When Mg on Si's site next to Mg on Si's site in 4H-SiC (space group P63mc) (on the hexagonal site of Si and the quasi-cubic site of Si, net spin 2 μB at charge 0 and 3 μB at charge -1, in a metastable form at charge -1) is calculated with DD-r2SCAN (remark: the spin is unsure; may be a broken-symmetry spin state; such values missed their lab check), the relaxation energy in charge state 0, from the equilibrium geometry of charge state -1 is 0.32 eV, the electron–phonon coupling strength (Huang–Rhys factor) in charge state 0, from the geometry of charge state -1 is 4.5, the effective vibrational quantum ħΩ at charge 0 along the generalized coordinate Q between charge states 0 and -1 is 61 meV, the relaxation energy in charge state -1, from the equilibrium geometry of charge state 0 is 0.35 eV, the electron–phonon coupling strength (Huang–Rhys factor) in charge state -1, from the geometry of charge state 0 is 4.7 and the effective vibrational quantum ħΩ at charge -1 along the generalized coordinate Q between charge states 0 and -1 is 65 meV. We ran DD-r2SCAN on the (Hᵢ–V_Hf) defect complex in m-hafnia (net magnetization 0 μB (q = +1), 1 μB (q = 0), metastable geometry for q = 0) (remark: a lower electronic state was found; such values missed their lab check) and found that its relaxation energy in charge state +1, from the equilibrium geometry of charge state 0 is 2.41 eV and its relaxation energy in charge state 0, from the equilibrium geometry of charge state +1 is 4.24 eV. When V_O in theta-aluminum oxide (on O bonded to 3 Al at 1.79 Å on average, magnetization 1 μB per cell at charge +1 and 0 μB per cell at charge 0, not the lowest-energy form at charge +1) is calculated with HISS (remark: one charge is never the lowest (negative U); such values missed their lab check), the relaxation energy in charge state +1, from the equilibrium geometry of charge state 0 is 1.62 eV, the electron–phonon coupling strength (Huang–Rhys factor) in charge state +1, from the geometry of charge state 0 is 30, the effective vibrational quantum ħΩ at charge +1 along the generalized coordinate Q between charge states +1 and 0 is 47 meV, the relaxation energy in charge state 0, from the equilibrium geometry of charge state +1 is 1.68 eV, the electron–phonon coupling strength (Huang–Rhys factor) in charge state 0, from the geometry of charge state +1 is 28 and the effective vibrational quantum ħΩ at charge 0 along the generalized coordinate Q between charge states +1 and 0 is 53 meV. We ran DD-r2SCAN on Cl_O in monoclinic zirconium dioxide (on O bonded to 3 Zr at 2.09 Å on average, magnetization 0 μB per cell at charge +3 and 1 μB per cell at charge +2, not the lowest-energy form at charge +2) (remark: it has rearranged away from the named sites; the same atoms are lower as another defect; one charge is never the lowest (negative U); from an extrapolated curve; such values missed their lab check) and found that its relaxation energy in charge state +3, from the equilibrium geometry of charge state +2 is 2.38 eV.